[PBEsol] nickel monoaluminide [#221], step along [011] on the Al-terminated (100) surface, unreconstructed, one layer high, from the vicinal (6 -1 1) surface with terraces 12.2 Å wide, second lowest-energy edge termination in PBEsol at midway chemical potentials, whose least coordinated atom is Al with 6 neighbours, stoichiometric, for the Ni atom with 10 neighbours within 2.98 Å: z − z_bulk (z along the outward normal of the vicinal surface) = -0.01 Å, mean bond strain with respect to the bulk crystal = -1.9 %, centre of the occupied d band (ε_d − E_F) = -2.55 eV